Simulation summary

Sc2Se (P63/mmc), (10-11) surface, 8.9 Å film by HSE06 -> mean density of states in a window of roughly ±0.2 eV centred on E$_F$ 0.588 states/eV per atom